RPBE//r²SCAN+rVV10 run on originally bare GaN(10-10) in which 6.1 N per nm² were replaced by 3 F apiece, reaction N(surface) + 3/2 F2(g) → 3 F(surface) + 1/2 N2(g), simulation cell with a 0.99 nm² cross-section parallel to the surface (remark: not checked against measurements; a rebuilt layer, which a real surface needn't reach) finished: mean differential reaction energy over the range from zero to this coverage = -9.69 eV
HSE06//r²SCAN+rVV10 run on initially bare Si(111), with adatoms and rest atoms (2×2), after adsorbing 10.4 I per nm², reaction I(g) → I(surface), 1.53 nm² cell (remark: r2SCAN+rVV10 missed its lab check on metals; a rebuilt layer, which a real surface needn't reach) finished: mean differential reaction energy over the range from zero to this coverage = -2.09 eV
rev-vdW-DF2//r²SCAN+rVV10 run on initially bare Cu2O(111) surface at HBr coverage of 4.8 nm⁻², reaction HBr(g) → HBr(surface, split or whole), simulation cell with a 1.24 nm² cross-section parallel to the surface (remark: not checked against measurements; a rebuilt layer, which a real surface needn't reach) finished: mean differential reaction energy over the range from zero to this coverage = -1.82 eV, mean energy of reaction for raising the coverage from 2.4 per nm² to this value = -1.53 eV
rev-vdW-DF2//r²SCAN+rVV10 run on Ge(100)-(2×1), with one H on each dimer atom, after replacing 3.1 H per nm² by Br, reaction H(surface) + HBr(g) → Br(surface) + H2(g), 1.28 nm² cell (remark: r2SCAN+rVV10 missed its lab check on metals) finished: mean differential reaction energy over the range from zero to this coverage = -0.89 eV, mean energy of reaction for raising the coverage from 1.6 per nm² to this value = -0.86 eV
HSE06//r²SCAN+rVV10 run on initially bare β-Si3N4(10-10), after adsorbing 9.1 H per nm², reaction 1/2 H2(g) → H(surface), 1.32 nm² cell (remark: not checked against measurements; a rebuilt layer, which a real surface needn't reach) finished: mean differential reaction energy over the range from zero to this coverage = -1.59 eV, mean energy of reaction for raising the coverage from 6.0 per nm² to this value = -1.43 eV